Co7ZnB4 [Pmm2]; r2SCAN (remark: the magnetic order is undecided); largest atomic moment: 1.93 μB; magnetisation: 0.21 T; size of the spin polarisation at Fermi level: 5 %; lead of parallel spins over the best other order: -1 meV per magnetic atom
zinc nickel oxide ZnNi4O5 [C2/m, #12]; r2SCAN+U; largest atomic moment: 1.67 μB; magnetisation: 0.00 T; lead of parallel spins over the best other order: -81 meV per magnetic atom
ErMn2H6 [F-43m]; r2SCAN (remark: 4f moments left out); largest atomic moment: 4.14 μB; magnetisation: 0.00 T; lead of parallel spins over the best other order: -29 meV per magnetic atom
barium nickel fluoride BaNi4F12 [I4/mmm, #139]; r2SCAN; largest atomic moment: 1.94 μB; magnetisation: 0.00 T; lead of parallel spins over the best other order: -1.9 meV per magnetic atom